First-principles data

## Ag₃MgY₄ in Pmmm, #47
r²SCAN results
net magnetization: 0.0 μ_B/atom

## alpha-LiFeO2-type lithium indium oxide
HSE06+D3 results
net magnetization: 0.0 μ_B/atom

## ScLi₃As₂ in P3̄m1, #164
G₀W₀@r2SCAN results
excited-electron lifetime at 2 eV from one-shot GW: 20.4 fs
G₀W₀ IMFP for 2 eV electrons: 3.9 nm
G₀W₀ IMFP for 5 eV electrons: 1.5 nm

## Zr₇Sr₂O₁₆ in R3̄, #148
r²SCAN results
mean atomic volume: 13 Å³/atom

## Al₄Fe₃Mn in P4/mmm, #123
r2SCAN+DMFT at 600 K with a fixed double counting results
DMFT-calculated visible light transmission (VLT) through a 10 nm metal layer: 30 %
band gap in the paramagnetic state (DMFT optics): 0.0 eV
ratio of DMFT to DFT optical spectral weight up to 0.5 eV: 50 %
DMFT absorption coefficient at 5000 nm: 30.8 per μm
reflectance at a wavelength of 5000 nm from dynamical mean-field theory: 85 %
share of incident solar energy absorbed by a flat surface in DMFT: 43.5 %

## Zn₄CdSe₄S in Imm2, #44
AMSET without the carriers' screening of phonons (r2SCAN's bands fitted to HSE06's, with spin-orbit coupling) results
fraction of electron scattering due to polar phonons in the pure crystal at 600 K: 97 %
AMSET n-type PF_best/PF_worst at 600 K and the optimal doping for the best axis: 1.0
AMSET power factor at 600 K and optimal electron doping along the most favourable axis: 4.1 μW/(cm K²)
AMSET n-type conductivity at 600 K for n = 10¹⁹ cm⁻³: 156 S/cm
μ_e (n = 10¹⁹ cm⁻³, 600 K, AMSET): 98 cm2/V·s

## Al₂CoFe₄ in R3̄m, #166
GGA-PBEsol results
average phonon-limited current spin polarization: 23 %
maximum current spin polarization in any direction (electron–phonon scattering only): 70 %
unsigned mean current spin polarisation with phonon scattering alone: 23 %
electron-phonon resistivity at 300 K along the direction of highest conductivity: 25.56 μΩ cm

## NbNa₂RbO₄ in I4̄2m, #121
r²SCAN results
net magnetization: 0.0 μ_B/atom

## Rb2TeO3 in C2/m
r2SCAN with the gap of HSE06, with independent particles results
film k at 532 nm: 0.00
film n at 532 nm: 1.71

## defect chalcopyrite zinc gallium telluride
HSE results
calculated minimum vertical gap between the valence and conduction bands: 1.93 eV
calculated electronic band gap E_g with SOC included: 1.58 eV
ρ_calc: 5.48 g/cm³
signed distance to the hull of all other phases (positive above): -16 meV/atom
experiment: band gap = 1.35 eV (defect chalcopyrite, 298 K, structure uncertain), band gap = 1.35 eV (defect chalcopyrite, 298 K), density = 5.67 g/cm³ (defect chalcopyrite, structure type marked uncertain)

## Tb3Co2Ge4 in C2/m
r²SCAN results
G-modulus: 60 GPa
modulus of elasticity in tension: 150 GPa

## Ba3WO6 in Fm-3m
HSE results
calculated minimum vertical gap between the valence and conduction bands: 4.13 eV